Calculated properties

Within r2SCAN+rVV10, Ga2SnBi2 in I4/mmm is found to have a ΔH_f of 0.2 eV per atom.
Within r2SCAN, Ta2Ru4CuGe in P4/mmm is found to have a D_calc of 13.05 g/cc, an E_compound − E_competing phases of -12 meV per atom, a cohesion energy of 6.49 eV per atom and a DOS(E_F) of 0.53 per eV per atom.
AlVO4 in I4_1md was studied in HSE06, where its calculated band gap equals 2.1 eV.
Within r2SCAN+U, InMoO4 in Cmmm is found to have a D_calc of 6.31 g/cc and an E_compound − E_competing phases of 8 meV per atom.